Computed values

formula	system	theory	remark	result
amorphous indium gallium zinc oxide with an atomic ratio of In:Ga:Zn = 3:1:2	O atom (bonded to 1 In, 1 Ga and 1 Zn; 2.03 Å from the defect) at interstitial H (charge +1; as a hydroxyl; nearest metals Zn at 2.5 Å, In at 2.5 Å, In at 2.8 Å, In at 2.9 Å and Ga at 2.9 Å)	r²SCAN	such values missed their lab check; a learned potential made the glass	quadrupole coupling C_Q of ¹⁷O 3.75 MHz; field-gradient asymmetry η 0.51
gas-phase ligand exchange between Ta(N(CH3)2)5 and BH3 yielding TaH(N(CH3)2)4 and BH2N(CH3)2	-	transition-state theory with Eckart tunneling on ωB97M-V//ωB97X-D3(BJ)	not checked against measurements; in ωB97M-V at 300 °C it's limited by collisions, so only an upper bound; overstated, as the saddle lies below the reactants	log10 of the reaction probability per collision (100 °C, high-pressure limit) 0.0; log10 of the reaction probability per collision (200 °C, high-pressure limit) 0.0; log10 of the reaction probability per collision (300 °C, high-pressure limit) 0.0; log10 of the reaction probability per collision (400 °C, high-pressure limit) 0.0
Si0.5Ge0.5(100)-(2×1), with one H on each dimer atom, then modified (H replaced by Cl: 4.9 per nm²)	recoil ejection of GeCl from the surface, kick along the outward normal to the group GeCl as a whole, which has 2 Ge-Si and 1 Ge-Ge bonds to the surface and whose Ge lies 2.10 Å below the highest atom, 1.22 nm² cell at 0 K	r²SCAN molecular dynamics	not checked against measurements	outward kinetic energy left to the GeCl once it has escaped (estimated after a recoil of 7.221 eV) 0.06 eV; outward kinetic energy left to the GeCl once it has escaped (estimated after a recoil of 7.618 eV) 0.56 eV
reaction Rh(EtCp)(chd)* → Rh(cyclo[CH2CHCHCHCHCH])(EtCp)* + H* on Rh(211) precovered with 7.3 CO per nm²	1.78 nm² cell, chd: 1,3-cyclohexadiene	RPBE//rev-vdW-DF2	the barrier may be far too high, as the path may not begin at the reactant's lowest pose; the barrier may be too low, as DFT didn't follow the whole path; the reactant is unbound in this method, so this means little	activation barrier from the adsorbed reactant 2.19 eV
bilayer of GaSe-type GaInTe2 (Te-Ga-In-Te from the bottom) in AbbA AbbA stacking	sites lettered from the bottom, anions in capitals	r²SCAN+rVV10	not checked against measurements	energy relative to AbbA BccB stacking 90.29 meV per unit cell; interlayer spacing between the facing atomic planes 4.277 Å; electrostatic potential step (vacuum above minus below) -209.0 mV
silicon (111) surface, initially bare with a (2×2) adatom and rest-atom structure, with 5.2 × 10¹⁴ Cl atoms/cm² adsorbed	1.53 nm² cell	r²SCAN+rVV10	a rebuilt layer, which a real surface needn't reach; this method missed its lab check on level shifts	shift of the vacuum level from the unmodified surface (against the potential deep in the slab) 0.65 eV
InGaZnO4 in the R3m structure with 11.1% Te occupancy of the In positions (dopant density 1.4×10²¹ cm⁻³)	crystal with Ga and Zn in separate layers, periodic array of neutral dopants, at the undoped r2SCAN lattice, site symmetry m, no spin-orbit coupling	TASK on r²SCAN geometries	not checked against measurements; another form is close in energy, and other methods may prefer it	Fermi level above the conduction band edge (undoped host with as many electrons in rigid bands) 1.249 eV; density of states at the Fermi level (undoped host with as many electrons in rigid bands) 2.1e+21 per eV per cm³
the aqueous cleavage of the Hf-O bond of Hf(OH)3-OZr(OH)3 (a cluster model of doped or mixed HfO2) by H2O2 (keeping its O-O bond)	3 further explicit waters, etchant at 1 mol/L, a path on which the metal first binds the new group	PBE0-D3(BJ)/SMD//B3LYP-D4	this method missed its lab check; in ωB97M-V/SMD it lies below a neighboring minimum, so is no barrier from that side; includes the metal's uptake of water; the metal may hold too few waters; forms with a further bridge, which can be much lower, were left out	Gibbs energy of the third transition state relative to the separated reactants (H transfer, 25 °C) -85.9 kJ/mol